{"formula": "Tl4CdHgSi2Te8", "sg": "P-42m", "xc": "SCAN", "electron band mass [m0]": 0.18}
{"formula": "BaSrRhH5", "sg": "Imm2, no. 44", "case": "+2.4% uniaxial strain along [100], other dimensions held", "xc": "HSE06 hybrid DFT", "remark": "doubtful: the k-points may have missed a band edge, or a crossing of bands", "calculated direct band gap [eV]": 1.310}
{"formula": "ordered WS0.75Se1.25", "sg": "Pm, no. 6", "case": "+0.8% biaxial strain in the (001) plane", "xc": "rev-vdW-DF2", "volume [Å³ per atom]": 19.8}
{"formula": "BaCaSbH", "sg": "P63mc, no. 186", "xc": "optB88-vdW", "isotropic shear modulus μ (Hill approximation) [GPa]": 14.04, "Young's modulus (Voigt–Reuss–Hill average) [GPa]": 36.21, "single-crystal elastic constant C11 [GPa]": 48.98, "single-crystal elastic constant C12 [GPa]": 22.51, "single-crystal elastic constant C13 [GPa]": 21.59}
{"formula": "B5AlN4P2", "sg": "R3, no. 146", "xc": "DFT (PBEsol)", "electron band mass [m0]": 0.78}
{"formula": "C16H10ZnN4O2", "sg": "P-1, no. 2", "xc": "rVV10", "remark": "doubtful", "electron band mass [m0]": 4.99}
{"formula": "VNi7", "sg": "Fm-3m, no. 225", "case": "+2% biaxial strain in the (001) plane", "xc": "DFT (PBEsol)", "net magnetic moment μ [μ_B/atom]": 0.20}
{"formula": "ZnP2", "sg": "R3m", "case": "on the lattice of HgP2", "expt.": "unstrained ZnP2 (β, monoclinic): band gap 1.6 eV (single crystal, exciton series limit, exciton absorption series)", "xc": "HSE06 hybrid DFT", "calculated band gap [eV]": 0.56}
{"formula": "body-centered tetragonal indium metal", "case": "+2% uniaxial strain along [001]", "expt.": "unstrained In (I4/mmm): refractive index 1 (at 488 nm)", "xc": "r2SCAN meta-GGA", "reflectance (589 nm) [%]": 88.84, "index of refraction at 589 nm": 1.151, "absorption index k at 589 nm": 6.055, "index of refraction at 193 nm": 0.123, "absorption index k at 193 nm": 1.828}
{"formula": "Pb5SnZnSe7", "sg": "R3m, no. 160", "case": "+2% uniaxial strain along [0001]", "xc": "PET-OMAD-S (machine-learned potential)", "energy difference ΔE with respect to the unstrained lattice [meV atom⁻¹]": 1.324, "tension-positive uniaxial stress [GPa]": 0.826}
{"formula": "C6H16ClN", "sg": "P31c, no. 159", "case": "at 0.5 GPa", "xc": "r²SCAN+D3(BJ)", "volumetric change [%]": -3.453}
{"formula": "La5Nb2O12", "sg": "C2/m, no. 12", "case": "+0.75% uniaxial strain along [100]", "xc": "vdW-DF-cx", "density of states within about 0.4 eV of the Fermi energy [states/eV per atom]": 0.112}
{"formula": "Co3Pt2Ni", "sg": "P3m1, no. 156", "xc": "DFT-LDA", "net magnetic moment μ [μ_B/atom]": 1.07}
{"formula": "hafnium orthosilicate", "sg": "Cmmm, no. 65", "xc": "AM05", "electron band mass [m0]": 0.51}
{"formula": "boron monosulfide", "sg": "Fmm2, no. 42", "xc": "rev-vdW-DF2", "electron band mass [m0]": 0.58}
{"formula": "YSc2GaN4", "sg": "Cm, no. 8", "case": "on the lattice of YSc2InN4", "xc": "r2SCAN meta-GGA", "nearest-neighbor distance averaged over all atoms [Å]": 2.179, "mean bond length between the Ga site and its 6 nearest neighbours [Å]": 2.311}
{"formula": "SiH4", "sg": "I-43m", "xc": "r²SCAN+D3(BJ)", "remark": "doubtful: two programs disagree under rVV10", "volume [Å³ per atom]": 13.2}
{"formula": "Mg4Sn3S7", "sg": "Imm2", "case": "at 2 GPa", "xc": "r²SCAN+D3(BJ)-ATM", "volume [Å³ per atom]": 20.1}
{"formula": "Mn3Cu2IrSi6", "sg": "C2/m", "xc": "HSE06 hybrid DFT", "ΔHf [eV per atom]": 0.30}
{"formula": "CuScSeTe", "sg": "R3m, no. 160", "case": "-1.5% uniaxial strain along [11-20]", "xc": "r2SCAN meta-GGA", "average Poisson strain [%]": 0.604}
{"formula": "Li2Si3O7", "sg": "Pbcm", "case": "+1.6% uniaxial strain along [100], other dimensions held", "xc": "r2SCAN meta-GGA", "electron band mass [m0]": 0.55}
{"formula": "lead sulphide", "sg": "Cmcm, no. 63", "expt.": "PbS (Fm-3m): hole mass 0.1 m_e (approximate)", "xc": "mBJ", "mh* (harmonic average over directions) [m0]": 0.271}
{"formula": "Ta2IrCo3Ni2", "sg": "Cmmm", "xc": "DFT (PBEsol)", "min. optical phonon freq. at Γ (imag. as negative) [cm-1]": 120.8}
{"formula": "Ga2SbP2As", "sg": "Pmm2, no. 25", "xc": "r2SCAN meta-GGA", "volume [Å³ per atom]": 24.3}